DFT results

According to rev-vdW-DF2, FeNbTe$_4$ in P2/m (pressurized to 3 GPa) has a total magnetic moment per atom of 0.09 μB/atom.

At the DFT (r2SCAN) level, F$_4$FeO$_4$V$_3$ in Ama2 shows a total magnetic moment per atom of 0.25 μB/atom.

At the WC level, ErAs in Fm-3m shows a total magnetic moment per atom of 1.37 μB/atom.

According to DFT-PBE, Al$_2$CoCu in P4/mmm has a total magnetic moment per atom of 0.11 μB/atom.

At the DFT-PBE level, Fe$_3$NPd in Pm-3m ((001) plane strained biaxially by +3%) shows a total magnetic moment per atom of 1.63 μB/atom.

At the PBE+U level, Zn4InMnO7 in P63/mmc shows a total magnetic moment per atom of 0.31 μB/atom.

At the PBE+U level, Cr$_2$InO$_8$Sr$_3$ in Pmm2 shows a total magnetic moment per atom of 0.00 μB/atom.

At the AM05 level, Cu$_2$MgO$_4$Ti in P-6m2 (remark: doubtful) shows a total magnetic moment per atom of 0.00 μB/atom.

At the DFT-PBEsol level, LiMnRhO4 in Imma shows a total magnetic moment per atom of 0.43 μB/atom.

According to DFT-PBE, C$_2$CoTa in Pnma has a total magnetic moment per atom of 0.00 μB/atom.

At the AM05 level, AgCoCu$_2$ in Pmm2 (-1.6% strain applied along the [001] axis) shows a total magnetic moment per atom of 0.37 μB/atom.

At the DFT (LDA) level, BaSrFeBiO6 in F-43m (remark: not the ground state) shows a total magnetic moment per atom of 0.30 μB/atom.